With DFT (r2SCAN), we obtain for the (110) surface plane of chalcopyrite CdSnAs2 (6.5 Å film) an E_surf of 0.6 J/m^2.